First-principles data

1. gaseous CuF2, name: copper difluoride: ωB97M-V//ωB97X-D3(BJ) Cu 3d component of the MO hosting the attached electron after geometry relaxation of the anion 67 %, Cu 4s component of the MO hosting the attached electron after geometry relaxation of the anion 24 %, F 2p component of the MO hosting the attached electron after geometry relaxation of the anion 7 %, r_rms (added-electron orbital, anion at its optimized geometry) 1.1 angstrom
2. gaseous CuH2, name: copper dihydride: ωB97M-V//ωB97X-D3(BJ) Cu 3d component of the MO hosting the attached electron after geometry relaxation of the anion 61 %, Cu 4s component of the MO hosting the attached electron after geometry relaxation of the anion 32 %, H 1s component of the MO hosting the attached electron after geometry relaxation of the anion 7 %, r_rms (added-electron orbital, anion at its optimized geometry) 1.3 angstrom